Simulation summary

Sn2Ge5Si [P3m1], +3% uniaxial strain along [0001]; DFT (PBEsol); strain energy Es: 8.359 meV atom⁻¹; uniaxial stress (tension positive): 3.285 GPa
perovskite Sc₃AlN; OFR2; density of electronic states g(E) within roughly 0.2 eV on either side of the Fermi level: 0.471 states/eV per atom
NbNi5 [Cmmm]; DFT (r2SCAN); lowest optical-branch frequency at the BZ center (negative for an imaginary mode): 160.8 cm-1
WNi₆Zn [P4/mmm], biaxially strained by +2% in the (001) plane, cell otherwise fixed; hybrid DFT (HSE06); density of electronic states g(E) within roughly 0.2 eV on either side of the Fermi level: 0.213 states/eV per atom; strain energy Es: 12.94 meV atom⁻¹; average of the two in-plane principal stresses (tension taken as positive): 8.739 GPa